First-principles data

1. Si: the Si(001) surface with 1 P and 2 H added, and 2 Si removed, structure c40b70: PBEsol energy change from the start 0.03 eV